| Compound | Functional | Remark | ZPE-uncorrected reaction energy (electronic energies only) [eV] | ΔrG at 200 °C, pi = 1 bar for every gas [eV] | ΔrG at 300 °C, pi = 1 bar for every gas [eV] | ΔrG at 400 °C, pi = 1 bar for every gas [eV] |
|---|---|---|---|---|---|---|
| reaction Mo((CH3)3CN)2(N(CH3)2)2(g) + 12 HCOOH(g) → Mo(s) + 24 CO(g) + 27 H2(g) + 2 N2(g) | r2SCAN+rVV10//rev-vdW-DF2 | this method missed its lab check, putting depositions too far uphill | 38.63 | 5.92 | 0.52 | -4.92 |
| the reaction Ru(PF3)5(g) + 3 CH3CH2I(g) + 15 H2(g) → Ru(s) + 3 C2H4(g) + 5 PH3(g) + 15 HF(g) + 3 HI(g) | optB88-vdW//rev-vdW-DF2 | this method missed its lab check, putting depositions too far uphill | 13.35 | 7.42 | 6.09 | 4.80 |